HSE gives cubic Eu3O12Sb5 (I-43m) a computed Eg^dir of 2.30 eV. HSE gives monoclinic Ag3Cl6Rh (P2_1/c) a computed Eg^dir of 2.52 eV and a computed E_gap with SO coupling of 2.51 eV. HSE predicts that Cs2SiH5F (I4mm) has a computed Eg^dir of 4.34 eV and a computed E_gap with SO coupling of 4.00 eV. HSE predicts that monoclinic FeLiO8Se2 (C2/m) has a computed Eg^dir of 3.51 eV. HSE gives Rb3Ti3P7S25 (P63) a computed Eg^dir of 2.30 eV and a computed E_gap with SO coupling of 2.30 eV. r²SCAN+rVV10 predicts that orthorhombic CuLaSrTe3 (Pnma) has a computed Eg^dir of 1.04 eV and a computed E_gap with SO coupling of 0.87 eV. HSE predicts that orthorhombic F3Fe5O7 (Pmn2_1) has a computed Eg^dir of 1.36 eV. HSE predicts that monoclinic AtK2O6Rb3 (C2/m) has a computed Eg^dir of 2.62 eV, a computed E_gap with SO coupling of 2.64 eV and a computed smallest direct gap including spin–orbit coupling (SOC) of 2.66 eV. r²SCAN+rVV10 gives Rb2TaSeCl5 (I4mm) a computed Eg^dir of 2.11 eV and a computed E_gap with SO coupling of 2.00 eV. HSE predicts that monoclinic Se3SnSr2 (C2/c) has a computed Eg^dir of 2.17 eV, a computed E_gap with SO coupling of 2.12 eV and a computed smallest direct gap including spin–orbit coupling (SOC) of 2.14 eV. HSE gives Cu4FeGe2S7 (C2) a computed Eg^dir of 1.85 eV. r²SCAN+rVV10 predicts that triclinic C6H14ClNO3Zn (P-1) has a computed Eg^dir of 5.29 eV. HSE predicts that tetragonal Ba2H5Rh (I4mm) has a computed Eg^dir of 0.93 eV and a computed E_gap with SO coupling of 0.81 eV. GW (G0W0@r²SCAN) gives triclinic Bi2La4O9 (P1) a computed Eg^dir of 4.33 eV, a QP weight at the VBM of 0.77, a quasi-particle pole strength at the conduction band bottom of 0.82, a computed E_gap with SO coupling of 4.02 eV and a computed smallest direct gap including spin–orbit coupling (SOC) of 4.20 eV. HSE predicts that Ca2MnGaS5 (Cmc21) has a computed Eg^dir of 0.83 eV. HSE gives triclinic C18H14F4N2O2 (P-1) a computed Eg^dir of 3.88 eV and a computed E_gap with SO coupling of 3.84 eV. HSE gives K2RuO4 (Pnma) a computed Eg^dir of 2.66 eV. HSE gives triclinic C2H9FeNO7P2 (P-1) a computed Eg^dir of 4.22 eV. HSE predicts that orthorhombic H4LiNa2Rh (Cmcm) has a computed Eg^dir of 1.51 eV and a computed E_gap with SO coupling of 1.43 eV. HSE predicts that monoclinic BaC2O6Sr (C2/c) has a computed Eg^dir of 6.80 eV and a computed E_gap with SO coupling of 6.66 eV. HSE gives CsRb4CuO2Se (P4/mmm) a computed Eg^dir of 2.29 eV and a computed E_gap with SO coupling of 2.24 eV. HSE predicts that monoclinic BaO3Ti (C2/c) has a computed Eg^dir of 5.81 eV and a computed E_gap with SO coupling of 5.81 eV. As measured, BaO3Ti (tetragonal, P4mm) has a smallest direct gap of 3.05 eV (single crystal, 298 K, from k^2 extrapolation, optical absorption edge) and a band gap of 3.3 eV. HSE gives rhombohedral AlNb4Te8 (R3m) a computed Eg^dir of 0.86 eV. HSE predicts that Mg2ZnN2 (I4/mmm) has a computed Eg^dir of 1.44 eV and a computed E_gap with SO coupling of 1.32 eV.